First-principles data

We ran r2SCAN+rVV10 on the etch step *NH + HF(g) → F (on 1 Zr) + *NH-H (HF splitting its H-F bond; once the site has reacted with 1 HF) on adsorbate-free ZrN(100) (surface unit cell of 1.36 nm²) and found that its length of the new N-H bond in the product is 1.02 Å.